Cu₄NiZn₅ [P4/mmm] by r2SCAN => ε_2 at 3 eV excluding the intraband (Drude) term 9.6, ε_2 at 5 eV excluding the intraband (Drude) term 6.1
B₆Ni₂₁Sc₂ [Fm3̄m] by r2SCAN => ε_2 at 0.5 eV excluding the intraband (Drude) term 94, ε_2 at 0.75 eV excluding the intraband (Drude) term 80, ε_2 at 1 eV excluding the intraband (Drude) term 55, ε_2 at 1.25 eV excluding the intraband (Drude) term 29, ε_2 at 1.5 eV excluding the intraband (Drude) term 24, ε_2 at 2 eV excluding the intraband (Drude) term 18
Hf₃ScZr₃ [P6₃/m] by r2SCAN => ε_2 at 0.5 eV excluding the intraband (Drude) term 46, ε_2 at 0.75 eV excluding the intraband (Drude) term 50, ε_2 at 1 eV excluding the intraband (Drude) term 43, ε_2 at 1.25 eV excluding the intraband (Drude) term 32, ε_2 at 1.5 eV excluding the intraband (Drude) term 26, ε_2 at 2 eV excluding the intraband (Drude) term 26
GaGeNb [Cmcm] by r2SCAN => ε_2 at 0.5 eV excluding the intraband (Drude) term 23, ε_2 at 0.75 eV excluding the intraband (Drude) term 15, ε_2 at 1 eV excluding the intraband (Drude) term 20, ε_2 at 1.25 eV excluding the intraband (Drude) term 21, ε_2 at 1.5 eV excluding the intraband (Drude) term 21, ε_2 at 2 eV excluding the intraband (Drude) term 23
Bi₃In₇ [Cmmm] by r2SCAN+rVV10 => ε_2 at 0.5 eV excluding the intraband (Drude) term 213, ε_2 at 0.75 eV excluding the intraband (Drude) term 113, ε_2 at 1 eV excluding the intraband (Drude) term 74, ε_2 at 1.25 eV excluding the intraband (Drude) term 52, ε_2 at 1.5 eV excluding the intraband (Drude) term 37, ε_2 at 2 eV excluding the intraband (Drude) term 18
TiPdAl5 [P4/mmm] by r2SCAN => ε_2 at 0.5 eV excluding the intraband (Drude) term 55, ε_2 at 0.75 eV excluding the intraband (Drude) term 26, ε_2 at 1 eV excluding the intraband (Drude) term 16, ε_2 at 1.25 eV excluding the intraband (Drude) term 16, ε_2 at 1.5 eV excluding the intraband (Drude) term 20, ε_2 at 2 eV excluding the intraband (Drude) term 18
BiMg₂ [I4/mmm] by r2SCAN => ε_2 at 0.5 eV excluding the intraband (Drude) term 2.5, ε_2 at 0.75 eV excluding the intraband (Drude) term 7.8, ε_2 at 1 eV excluding the intraband (Drude) term 16, ε_2 at 1.25 eV excluding the intraband (Drude) term 25, ε_2 at 1.5 eV excluding the intraband (Drude) term 34, ε_2 at 2 eV excluding the intraband (Drude) term 27
ordered Ba₀.₅Sr₀.₅Pd [Pmc2₁] by r2SCAN => ε_2 at 0.5 eV excluding the intraband (Drude) term 43, ε_2 at 0.75 eV excluding the intraband (Drude) term 32, ε_2 at 1 eV excluding the intraband (Drude) term 34, ε_2 at 1.25 eV excluding the intraband (Drude) term 21, ε_2 at 1.5 eV excluding the intraband (Drude) term 16, ε_2 at 2 eV excluding the intraband (Drude) term 10
ScHfAg2Sn2 [P3m1] by r2SCAN => ε_2 at 3 eV excluding the intraband (Drude) term 15, ε_2 at 5 eV excluding the intraband (Drude) term 10
HfTiZn2 [P4/mmm] by r2SCAN => ε_2 at 0.5 eV excluding the intraband (Drude) term 29, ε_2 at 0.75 eV excluding the intraband (Drude) term 22, ε_2 at 1 eV excluding the intraband (Drude) term 25, ε_2 at 1.25 eV excluding the intraband (Drude) term 28, ε_2 at 1.5 eV excluding the intraband (Drude) term 24, ε_2 at 2 eV excluding the intraband (Drude) term 17
BaNi₅Sb₂ [Immm] by r2SCAN => ε_2 at 0.5 eV excluding the intraband (Drude) term 72, ε_2 at 0.75 eV excluding the intraband (Drude) term 52, ε_2 at 1 eV excluding the intraband (Drude) term 34, ε_2 at 1.25 eV excluding the intraband (Drude) term 26, ε_2 at 1.5 eV excluding the intraband (Drude) term 18, ε_2 at 2 eV excluding the intraband (Drude) term 11
AlCu₂SiY [I4mm] by r2SCAN => ε_2 at 3 eV excluding the intraband (Drude) term 13, ε_2 at 5 eV excluding the intraband (Drude) term 8.6
AlGaNiRu [Pmmm] by r2SCAN => ε_2 at 3 eV excluding the intraband (Drude) term 11, ε_2 at 5 eV excluding the intraband (Drude) term 6.0
Mo₅Nb₃ [Im3̄m] by r2SCAN => ε_2 at 3 eV excluding the intraband (Drude) term 19, ε_2 at 5 eV excluding the intraband (Drude) term 21
CrInTi₂ [P4/mmm] by r2SCAN => ε_2 at 3 eV excluding the intraband (Drude) term 23, ε_2 at 5 eV excluding the intraband (Drude) term 8.6
AsSc₅Se₅ [C2/m] by r2SCAN => ε_2 at 3 eV excluding the intraband (Drude) term 7.9, ε_2 at 5 eV excluding the intraband (Drude) term 8.1